At the PBEsol+SOC level, niobium carbide (NbC) (space group P-6m2) (ε_[0001] = -1.6%, uniaxial) shows a theoretical band gap of 0.00 eV. Measurements on unstrained NbC (NaCl type, Fm-3m) find a band gap of 0 eV (a metal, no gap).
According to MACE-MPA-0 (machine-learned potential), Cs2CuSbCl6 (space group Fm-3m) has an elastic constant C11 of 38.65 GPa, an elastic constant C12 of 11.35 GPa, an elastic constant C13 of 31.50 GPa, an elastic constant C33 of 14.07 GPa and an elastic constant C44 of 13.42 GPa.